First-principles data

We ran r²SCAN+rVV10 on C18H17BrOTi (P-1) and found that its mean Bader basin volume (Ti) is 8.8 Å³, its mean Bader basin volume (H) is 6.5 Å³, its mean Bader basin volume (C) is 10.6 Å³, its mean Bader basin volume (O) is 16.4 Å³ and its mean Bader basin volume (Br) is 37.5 Å³.
We ran r²SCAN+rVV10 on Er5C2Br9 (P21/c) and found that its mean Bader basin volume (Er) is 15.1 Å³, its mean Bader basin volume (C) is 14.6 Å³ and its mean Bader basin volume (Br) is 36.5 Å³.
When Cu3TaS4 (Pmn21) is calculated with r²SCAN, the mean Bader basin volume (Cu) is 13.5 Å³, the mean Bader basin volume (Ta) is 14.8 Å³ and the mean Bader basin volume (S) is 23.7 Å³.
When monoclinic K3Fe(CN)6 is calculated with r²SCAN, the mean Bader basin volume (K) is 21.6 Å³, the mean Bader basin volume (Fe) is 7.8 Å³, the mean Bader basin volume (C) is 11.4 Å³ and the mean Bader basin volume (N) is 24.5 Å³.
When Cu2Au2Sn (P4/mbm) is calculated with r²SCAN, the mean Bader basin volume (Cu) is 12.0 Å³, the mean Bader basin volume (Au) is 19.8 Å³ and the mean Bader basin volume (Sn) is 20.1 Å³.
When K3TbDy2O6 (C2/m) is calculated with r²SCAN, the mean Bader basin volume (K) is 18.5 Å³, the mean Bader basin volume (Tb) is 14.3 Å³, the mean Bader basin volume (Dy) is 13.8 Å³ and the mean Bader basin volume (O) is 15.9 Å³.
When Sc3BSe6 (Cmc21) is calculated with r²SCAN, the mean Bader basin volume (Sc) is 11.2 Å³, the mean Bader basin volume (B) is 7.1 Å³ and the mean Bader basin volume (Se) is 29.3 Å³.
We ran r²SCAN on Sc3TiCo4 (P4/mmm) and found that its mean Bader basin volume (Sc) is 10.6 Å³, its mean Bader basin volume (Ti) is 10.3 Å³ and its mean Bader basin volume (Co) is 19.3 Å³.
When NiCu2P (R3m) is calculated with r²SCAN, the mean Bader basin volume (Ni) is 11.0 Å³, the mean Bader basin volume (Cu) is 11.3 Å³ and the mean Bader basin volume (P) is 14.6 Å³.
When CaAg3Zn2 (Cmcm) is calculated with r²SCAN, the mean Bader basin volume (Ca) is 15.8 Å³, the mean Bader basin volume (Ag) is 23.0 Å³ and the mean Bader basin volume (Zn) is 17.0 Å³.
We ran r²SCAN+rVV10 on Ba2BiUSe6 (P21/c) and found that its mean Bader basin volume (Ba) is 27.9 Å³, its mean Bader basin volume (Bi) is 22.9 Å³, its mean Bader basin volume (U) is 19.6 Å³ and its mean Bader basin volume (Se) is 35.6 Å³.
We ran r²SCAN+U on Sr2LaMn3O9 (C2/c) and found that its mean Bader basin volume (Sr) is 14.9 Å³, its mean Bader basin volume (La) is 16.9 Å³, its mean Bader basin volume (Mn) is 6.8 Å³ and its mean Bader basin volume (O) is 11.5 Å³.
We ran r²SCAN+rVV10 on PaHTeBr (R3m) and found that its mean Bader basin volume (Pa) is 20.2 Å³, its mean Bader basin volume (H) is 6.9 Å³, its mean Bader basin volume (Te) is 39.3 Å³ and its mean Bader basin volume (Br) is 33.1 Å³.
When AgCrS2 (P63/mmc) is calculated with r²SCAN, the mean Bader basin volume (Ag) is 24.4 Å³, the mean Bader basin volume (Cr) is 9.5 Å³ and the mean Bader basin volume (S) is 22.2 Å³.
When ScGe (Immm) is calculated with r²SCAN, the mean Bader basin volume (Sc) is 12.0 Å³ and the mean Bader basin volume (Ge) is 26.6 Å³.
When CaCuScTe2Se (Cmcm) is calculated with r²SCAN, the mean Bader basin volume (Ca) is 14.8 Å³, the mean Bader basin volume (Cu) is 14.6 Å³, the mean Bader basin volume (Sc) is 11.5 Å³, the mean Bader basin volume (Te) is 38.8 Å³ and the mean Bader basin volume (Se) is 29.6 Å³.
We ran r²SCAN on Sc5Hf5Si6 (Amm2) and found that its mean Bader basin volume (Sc) is 12.6 Å³, its mean Bader basin volume (Hf) is 17.3 Å³ and its mean Bader basin volume (Si) is 25.8 Å³.
When D024 HfPt3 (P63/mmc) is calculated with r²SCAN, the mean Bader basin volume (Hf) is 11.4 Å³ and the mean Bader basin volume (Pt) is 17.6 Å³.
When Zr3Pt3In2Al (Amm2) is calculated with r²SCAN, the mean Bader basin volume (Zr) is 14.3 Å³, the mean Bader basin volume (Pt) is 27.4 Å³, the mean Bader basin volume (In) is 19.4 Å³ and the mean Bader basin volume (Al) is 7.2 Å³.
When Sc8MgHf2 (C2/m) is calculated with r²SCAN, the mean Bader basin volume (Sc) is 18.7 Å³, the mean Bader basin volume (Mg) is 30.5 Å³ and the mean Bader basin volume (Hf) is 43.2 Å³.
When cubic ZrO2 (Fm-3m) is calculated with r²SCAN, the mean Bader basin volume (Zr) is 9.7 Å³ and the mean Bader basin volume (O) is 11.6 Å³.
When Pd5B (P21/c) is calculated with r²SCAN, the mean Bader basin volume (Pd) is 15.5 Å³ and the mean Bader basin volume (B) is 5.5 Å³.
When BaAuPuS3 (Cmcm) is calculated with r²SCAN, the mean Bader basin volume (Ba) is 26.4 Å³, the mean Bader basin volume (Au) is 22.1 Å³, the mean Bader basin volume (Pu) is 19.9 Å³ and the mean Bader basin volume (S) is 27.1 Å³.
We ran r²SCAN+rVV10 on BaScAu2Sb2 (P-3m1) and found that its mean Bader basin volume (Ba) is 28.2 Å³, its mean Bader basin volume (Sc) is 12.1 Å³, its mean Bader basin volume (Au) is 26.9 Å³ and its mean Bader basin volume (Sb) is 30.3 Å³.
We ran r²SCAN on K2La2O(BO3)2 (P21/c) and found that its mean Bader basin volume (K) is 18.4 Å³, its mean Bader basin volume (La) is 18.1 Å³, its mean Bader basin volume (B) is 1.7 Å³ and its mean Bader basin volume (O) is 15.4 Å³.
We ran r²SCAN on MnFeNi6 (P4/mmm) and found that its mean Bader basin volume (Mn) is 10.1 Å³, its mean Bader basin volume (Fe) is 10.1 Å³ and its mean Bader basin volume (Ni) is 11.3 Å³.
When TlSrCrCl6 (P-31c) is calculated with r²SCAN+U+rVV10, the mean Bader basin volume (Tl) is 32.0 Å³, the mean Bader basin volume (Sr) is 19.4 Å³, the mean Bader basin volume (Cr) is 9.2 Å³ and the mean Bader basin volume (Cl) is 32.9 Å³.
We ran r²SCAN on Y4Rh4Ge3 (C2/c) and found that its mean Bader basin volume (Y) is 15.4 Å³, its mean Bader basin volume (Rh) is 22.7 Å³ and its mean Bader basin volume (Ge) is 19.9 Å³.
We ran r²SCAN on Sc2ZrGa9 (P4/mmm) and found that its mean Bader basin volume (Sc) is 11.2 Å³, its mean Bader basin volume (Zr) is 15.0 Å³ and its mean Bader basin volume (Ga) is 18.4 Å³.
When ZrRu3Al2 (P4/mmm) is calculated with r²SCAN, the mean Bader basin volume (Zr) is 12.1 Å³, the mean Bader basin volume (Ru) is 21.3 Å³ and the mean Bader basin volume (Al) is 5.9 Å³.
When ScIr2O6 (P-31m) is calculated with r²SCAN, the mean Bader basin volume (Sc) is 8.7 Å³, the mean Bader basin volume (Ir) is 11.6 Å³ and the mean Bader basin volume (O) is 11.7 Å³.
We ran r²SCAN on YMg6Zr (P-6m2) and found that its mean Bader basin volume (Y) is 22.9 Å³, its mean Bader basin volume (Mg) is 15.9 Å³ and its mean Bader basin volume (Zr) is 67.2 Å³.